Zn3Mg2S2O3 (space group No. 1) by DFT-PBEsol => incompressibility 101 GPa
InAl6P7 (space group I-4m2), neutral P vacancy (site 3 of 4), 28-atom cell by DFT (r2SCAN) => mean outward relaxation of the nearest neighbours around the defect -0.106 Å, max. displacement of host atoms 0.753 Å
MnZrSrBaO6 (space group No. 216) by hybrid DFT (HSE06) (remark: not the ground state) => polycrystalline transverse sound velocity 4.285 km/s, θD^el 607.0 K
TiNb2Hf2C5 (space group No. 160), neutral Hf vacancy (V_Hf) (site 1 of 2), supercell of 40 atoms by DFT (r2SCAN) => near-Fermi-level density of states (DOS, window half-width ≈ 0.4 eV) 0.233 states/eV per atom
RuCu3S4 (space group I-42m), neutral S-on-Ru antisite, 32-atom cell, from the pure elements by PET-OMAD-S (machine-learned potential) (remark: doubtful: the cell isn't fully relaxed) => E_f 1.50 eV
MgSrSe2 (space group No. 166) by HISS => theoretical smallest valence-to-conduction band gap at the same k-point 3.744 eV, harmonic average of the effective mass of holes over crystal directions 0.402 m0
2H delafossite AlCuO2, Zr incorporated on the Cu sublattice (Zr_Cu), substitution level 1/8 by MACE-MPA-0 (machine-learned potential) => substitution energy E_sub -0.31 eV
Pd5Ge (space group C2/m) by DFT-PBEsol => cell volume per atom 14.6 Å³ per atom
Zn4CuIr3 (space group No. 139), (100) surface, 6.3-Å-thick slab by DFT-PBEsol => E_vac − EF 5.04 eV
ordered CdS0.75Te0.25 (space group No. 8), Cl incorporated on the Te sublattice (Cl_Te), substitution level 1/4 by DFT (r2SCAN) => substitution energy E_sub -0.08 eV
Hg2Zn3S3Se2 (space group R3m), neutral Zn interstitial, 40-atom cell by DFT (LDA) => cell spin magnetic moment 0.000 μ_B, maximum local spin moment 0.000 μ_B
AgAu2VSe4 (space group P-42m) by hybrid DFT (HSE06) => theoretical Eg 1.15 eV
ordered LaAu2Ga1.5Al0.5 (space group No. 21) by DFT (r2SCAN) => near-Fermi-level density of states (DOS, window half-width ≈ 0.4 eV) 0.471 states/eV per atom
AlB2 (space group No. 191), As incorporated on the Al sublattice (As_Al), substitution level 1/18 by DFT-PBEsol => near-Fermi-level density of states (DOS, window half-width ≈ 0.4 eV) 0.116 states/eV per atom
GaCu2Y3Mg3 (space group No. 157), neutral Ga-on-Y antisite (Ga_Y), supercell size: 27 atoms, reference: pure elements by hybrid DFT (HSE06) (remark: doubtful: it includes the strain energy of another functional's geometry) => E_f 1.00 eV
Y2Sc4InN7 (space group R-3m), neutral Y vacancy, 42-atom cell by hybrid DFT (HSE06) (remark: doubtful: the moment doesn't fit the electron count, so bands are partly filled on this k-mesh) => theoretical maximum gap around the Fermi energy 0.817 eV, theoretical electronic gap between occupied and empty levels 0.000 eV, cell spin magnetic moment 2 μ_B, maximum local spin moment 0.543 μ_B
Bi2Sr4Sb (space group No. 122) by hybrid DFT (HSE06) => near-Fermi-level density of states (DOS, window half-width ≈ 0.4 eV) 0.625 states/eV per atom
Cs2BaCd2S4 (space group C2/m) by SCAN0 => theoretical Eg 3.71 eV
Sc5AsTe5 (space group No. 12), (100) surface, 12.0-Å-thick slab by DFT-PBEsol => near-Fermi-level density of states (DOS, window half-width ≈ 0.2 eV) 0.578 states/eV per atom
braggite Pt3PdS4, P incorporated on the S sublattice (P_S), substitution level 1/16 by DFT-PBEsol => theoretical maximum gap around the Fermi energy 0.389 eV, theoretical electronic gap between occupied and empty levels 0.000 eV
Ni4TiP2 (space group No. 136) by DFT (r2SCAN) => near-Fermi-level density of states (DOS, window half-width ≈ 0.4 eV) 0.734 states/eV per atom
TiSn3S8 (space group P3m1) by r2SCANh => theoretical maximum gap around the Fermi energy 1.410 eV, theoretical electronic gap between occupied and empty levels 1.410 eV
InY4Se3 (space group No. 139), (100) surface, 5.8-Å-thick slab by hybrid DFT (HSE06) => theoretical Eg 0.00 eV
Al4In3AsSb6 (space group No. 160), neutral In vacancy (V_In) (next to 1 As and 3 Sb), supercell of 42 atoms by hybrid DFT (HSE06) (remark: doubtful) => cell spin magnetic moment 0.998 μ_B, maximum local spin moment 0.086 μ_B
Ba3SiO5 (space group No. 140), Au incorporated on the Si sublattice (Au_Si), substitution level 1/4 by r2SCAN+D4 => substitution energy E_sub 11.73 eV
Hf2Ge (space group No. 140), Nb incorporated on the Hf sublattice (Nb_Hf), substitution level 1/16 by rev-vdW-DF2 => near-Fermi-level density of states (DOS, window half-width ≈ 0.4 eV) 0.404 states/eV per atom
In2Ag5Au (space group No. 55), neutral In-on-Ag antisite (In_Ag) (site 2 of 3), supercell of 32 atoms by DFT (LDA) => near-Fermi-level density of states (DOS, window half-width ≈ 0.4 eV) 0.297 states/eV per atom
Pt9NbSc2 (space group No. 123), Er incorporated on the Sc sublattice (Er_Sc), substitution level 1/4 by DFT-PBEsol => cell length a 3.970 Å, c lattice constant 11.91 Å, mean dopant-site bond length (CN = 12) 2.847 Å, volumetric strain based on volume per atom 1.259 %
MgZn2Se2Te (space group Imm2), (100) surface, 8.3 Å film by HISS => E_vac − E_CBM 3.17 eV
Bi2SeO6 (space group Ccce) by DFT (r2SCAN) => cell volume per atom 13.9 Å³ per atom
BeCdSe2 (space group Pna21), (100) surface, 6.7 Å film by DFT (r2SCAN) => ionization potential 6.18 eV
Ga2Co3Fe3 (space group No. 47), Pt incorporated on the Fe sublattice (Pt_Fe) (next to 4 Fe and 4 Ga), with 16.7% platinum by r2SCAN-L => near-Fermi-level density of states (DOS, window half-width ≈ 0.4 eV) 0.499 states/eV per atom, spin polarisation of the electronic states near the Fermi level -21.35 %, cell spin magnetic moment 21.28 μ_B, maximum local spin moment 2.847 μ_B